Simulation summary

With LDA, we obtain for tetragonal NbTi₂CN₂ in I4/mmm (remark: doubtful: it includes the strain energy of another functional's geometry) a formation energy from the elements of -1.77 eV per atom. With LDA, we obtain for tetragonal Nb₂ZrN in P4/nmm (remark: doubtful: it includes the strain energy of another functional's geometry) a formation energy from the elements of -1.02 eV per atom.